First-principles data

r2SCAN meta-GGA gives the (100) Ca2Cu3O5 surface (Cmmm) (film thickness 5.8 Å) a surface energy of 1.2 J/m2. PET-OMat-S (machine-learned potential) predicts that the (001) AuP4Sn5 surface (I4/mmm) (film thickness 13.8 Å) has a surface energy of 0.2 J/m2. HSE06 hybrid DFT predicts that the (010) Be2Te3Zn surface (Cc) (film thickness 6.1 Å) has a surface energy of 0.4 J/m2. r2SCAN meta-GGA predicts that the (11-20) surface of Pt2Ni3Sn4 (P3m1) (6.2 Å film) has a surface energy of 1.2 J/m2. MS-PBEl predicts that the (100) Ge2LaPdZn surface (I-4m2) (film thickness 4.2 Å) (remark: doubtful: it includes the strain energy of another functional's geometry) has a surface energy of 1.2 J/m2. MEAM (force field) predicts that the (11-20) Co3Cu4 surface (R3m) (film thickness 5.0 Å) has a surface energy of 1.7 J/m2. r2SCAN meta-GGA predicts that the (11-20) As2LaPd2Sr surface (P-3m1) (film thickness 4.3 Å) has a surface energy of 1.1 J/m2. EAM (force field) gives the (10-10) Al3Cu3Ni2 surface (P-62m) (film thickness 5.6 Å) a surface energy of 1.4 J/m2.